Computed values

compound; case; theory; remark; total energy of the corresponding bulk phase relative to the bulk m-phase (P21/c) [meV per cation]
freestanding (110)-oriented tetragonal HfO2 (P42/nmc) thin film with a thickness of 6 cation layers; indexed on a 3.6 × 3.6 × 5.2 Å cell, with 2 NH3 taken up on each face per 26 Å² cell; HSE06 on r2SCAN+rVV10 geometries; not checked against measurements; 154.7
a free-standing (112) film of 8 cation layers cut from tetragonal (P42/nmc) Hf0.5Zr0.5O2; indexed on a 3.6 × 3.6 × 5.2 Å cell, Hf and Zr in alternate planes, with 1 × (O replaced by 2 Cl) on each face per 37 Å² cell; one-shot HSE06 on r2SCAN+rVV10 orbitals and geometries; not checked against measurements; 125.9
a free-standing (110) film of 2 cation layers cut from tetragonal (P42/nmc) ZrO2; indexed on a 3.6 × 3.6 × 5.2 Å cell, bare, held to its symmetry; r2SCAN on r2SCAN+rVV10 geometries; not checked against measurements; 79.8